First-principles data

bilayer of GaSe-type GaInS2 (S-Ga-In-S from the bottom) on SnSe2 with its upper layer shifted 5/6 of the cell's long diagonal from AbC CbbC stacking, bottom-up site labels, anion sites upper case, layers lattice-matched by strain, AbC AccA located at 1/3 | r2SCAN+rVV10 (remark: not checked against measurements) | energy relative to AbC AccA stacking: 45.63 meV per unit cell | d_int (distance between the layers' facing atomic planes): 3.549 angstrom | Δφ (electrostatic potential in vacuum, above minus below): -309.1 mV
a bilayer of GaSe-type GaInSe2 (Se-Ga-In-Se from the bottom) on SnSe2 with its upper layer shifted 5/6 of the cell's long diagonal from AbC CbbC stacking, sites lettered from the bottom, anions in capitals, strained to a common lattice, AbC AccA is at 1/3 | r2SCAN+rVV10 (remark: not checked against measurements) | energy relative to AbC AccA stacking: 51.43 meV per unit cell | d_int (distance between the layers' facing atomic planes): 3.615 angstrom | Δφ (electrostatic potential in vacuum, above minus below): -234.6 mV